Computed values

| Formula | Symmetry | System | Method | Remark | Result |
|---|---|---|---|---|---|
| CH2C/Ru(0001) adsorption system | - | - | optB88-vdW//rev-vdW-DF2 | the same calculation in rev-vdW-DF2 missed its lab check | formation energy ΔEf with respect to gaseous CH4 and H2 1.38 eV |
| HCOOH* → COOH* + H* on Mo(110) precovered with 10.7 O/nm² | - | A = 1.12 nm² | harmonic transition-state theory on RPBE//rev-vdW-DF2 | the layer rearranges into a lower form than its reference; the layer has a lower arrangement that the search missed; the barrier may be far too high, as the path may not begin at the reactant's lowest pose; counts from the reactant's rearranged layer; the top may be too high, as its layer is in a higher form than the reactant's | log₁₀ of the forward rate constant kf (s⁻¹) at 200 °C 5.2; log₁₀ of the forward rate constant kf (s⁻¹) at 300 °C 6.5; log₁₀ of the forward rate constant kf (s⁻¹) at 400 °C 7.4; common logarithm of the rate constant of the back reaction in s⁻¹ per site, at 300 °C and unit coverages 0.4 |
| gaseous ZrCl3 | - | name: zirconium trichloride | B2GP-PLYP-D3(BJ)//ωB97X-D3(BJ) | not checked against measurements | ionization energy (adiabatic) 7.83 eV; VEA 1.27 eV |
| an O vacancy near the interface of amorphous ZrO2 on amorphous Al2O3 | - | 1.8 Å into the amorphous ZrO2 from interface 1, at a site bonded to 4 Zr | TASK | one site in one model; shallow levels aren't counted; a lower structure may be missing | q(EF = E_VBM), a-ZrO2 2 e; stable charge state with the Fermi level at the conduction band minimum of a-ZrO2 0.00 e |
| N(CH3)3/Ni(111) adsorption system | - | - | r²SCAN+rVV10//rev-vdW-DF2 | the same calculation in rev-vdW-DF2 missed its lab check on binding energies | Gibbs free energy change on adsorption (harmonic) at 200 °C and 10 Pa 0.00 eV; Gibbs free energy change on adsorption (harmonic) at 300 °C and 10 Pa 0.25 eV; Gibbs free energy change on adsorption (harmonic) at 400 °C and 10 Pa 0.50 eV |
| the reaction NH3* + I* → NH2* + HI* on Al/Ir-terminated IrAl(110) | - | - | r²SCAN+rVV10//rev-vdW-DF2 | the same calculation in rev-vdW-DF2 missed its lab check | ETS − EIS, with the reactants adsorbed separately as the initial state 1.85 eV |
| reduced-density amorphous InGaZnO4 (ρ = 4.75 g cm⁻³) | - | H atom (of a hydroxyl; nearest O at 0.967 and 2.21 Å; its O has Zn at 2.12 Å (which has 3 O), In at 2.18 Å (5 O), In at 2.32 Å (5 O)) at interstitial H (charge -1; as a hydroxyl; nearest metals In at 2.5 Å, Zn at 2.6 Å, In at 2.8 Å, Zn at 2.8 Å and Zn at 2.8 Å) | HSE06 on r²SCAN geometries | such values missed their lab check, which had only other elements; a learned potential made the glass; metals trap two of the electrons, and in HSE06 such forms are almost never as stable as charge +1; includes a lasting rearrangement of the glass | ²H C_Q 0.301 MHz; η (EFG) 0.01 |
| Al3 V1 | I4/mmm | Al–vacancy pair on the V sublattice, TiAl3 prototype, Pearson symbol tI8 | PBEsol | the same calculation in r2SCAN missed its lab check on diffusion in compounds; uses lower magnetic states in which it wasn't relaxed | effective defect formation energy in the stoichiometric compound at 300 °C 3.07 eV |
| dried a-SiO2 substrate with strained Si exposed at the surface and free OH at 1.4 groups/nm² | - | reaction O-H* + SnCl4 → O-SnCl3* + HCl, cell footprint 1.45 nm², gas pressure set to 10 Pa | transition-state theory on optB88-vdW//r²SCAN+rVV10 | r2SCAN+rVV10 missed its lab check on sticking probabilities; one patch of a glass that a learned potential made; the slab has a lower form; with estimated vibrations | common logarithm of the forward reaction rate coefficient (per second, from the adsorbed state) at 250 °C 3.7 |
| gas-phase reaction Ga(NEtMe)3 + NH3 → Ga(NH2)(NEtMe)2 + HNEtMe | - | - | CCSD(T)//PBE0-D3(BJ) | not checked against measurements; the saddle lies below the separated products; the reactants first form a complex; the barrier from the reactants' complex may be much higher | enthalpy of activation at 298 K (one step, relative to separated reactants) -6.5 kJ mol⁻¹ |
| nitrogen–neon neutral-atom pair in isolation | - | lowest electronic state found, classical scattering, repulsive part of the potential, vs. center-of-mass energy | scalar-relativistic MP2 | not checked against measurements | σMT(E = 100 eV) 1.44 Å²; σMT(E = 300 eV) 0.768 Å²; σMT(E = 1000 eV) 0.323 Å²; σMT(E = 3000 eV) 0.111 Å² |
| an O vacancy with added H near the interface of amorphous HfO2 on amorphous In3GaZn2O8 | - | 5.1 Å into the amorphous HfO2 from interface 1 | TASK | one site in one model; shallow levels aren't counted; the passivant doesn't stay bonded at the defect | q(EF = E_VBM), a-In3GaZn2O8 3 e; stable charge state with the Fermi level at the conduction band minimum of a-In3GaZn2O8 1 e |
| monoclinic ZrO2(010) between TiN(001) electrodes with 5.5 more O per nm² | - | O atom (bonded to 5 Ti at 2.08 to 2.33 Å; 0.1 Å from the defect's centre; in the electrode's outer plane) at an N vacancy (in the electrode's outer plane) in a stack | PBEsol ΔSCF on r²SCAN geometries | atoms' shifts narrowly missed their lab check; one small model of the interface; includes a wider rearrangement of the stack; atoms move off their sites; the shift's zero is unsure by a few tenths of an eV | oxygen 1s core-electron binding energy relative to its average between 3 and 5.5 Å from the metal in defect-free monoclinic ZrO2(010) -0.05 eV; initial-state contribution to the O 1s core-level shift relative to the average line 3 to 5.5 Å from the metal in defect-free monoclinic ZrO2(010) 0.75 eV; final-state contribution to the O 1s core-level shift relative to the average line 3 to 5.5 Å from the metal in defect-free monoclinic ZrO2(010) -0.80 eV |
| amorphous indium zinc oxide with an atomic In:Zn ratio of 5:1 | - | In atom (neighbours O at 2.05, 2.21, 2.23, 2.23, 2.33 and 2.52 Å; nearest metal In at 3.11 Å; 6.82 Å from the defect) at an O vacancy holding one H (charge 0; as H on metal; the missing O was bonded to 3 In and 1 Zn; nearest metals Zn at 2.1 Å, In at 2.1 Å, In at 2.2 Å, In at 2.4 Å and In at 3.4 Å) | HSE06 on r²SCAN geometries | a learned potential made the glass; it may ionize in a larger cell; this form is never the stable one in HSE06 | s contribution to the local spin moment in the PAW sphere 0.002 electrons; np↑ − np↓ within the atomic PAW sphere 0.001 electrons; local d spin magnetization in the PAW sphere 0.001 electrons |
| SiO2/Si3N4 (model 2) | - | O atom (bonded to 2 Si at 1.61 Å with an angle of 152°; 5.7 Å into the amorphous SiO2 from the interface) in a stack | PBEsol ΔSCF on HSE06 geometries | atoms' shifts narrowly missed their lab check; one small model of the interface | O 1s BE shift (reference: mean peak position inside the amorphous SiO2 film) -0.14 eV; initial-state (IS) term of the O 1s core-level shift (CLS) with the mean line inside the amorphous SiO2 taken as zero -0.12 eV; electronic relaxation contribution to the O 1s BE shift from the average over interior oxygen atoms of the amorphous SiO2 -0.02 eV |
| polar dissociation of an isolated AsHF2 molecule to AsF2⁺ and H⁻ by electron impact | - | - | CCSD(T)//ωB97X-D3(BJ) | not checked against measurements | thermodynamic energy threshold E_thr at 0 K 11.18 eV |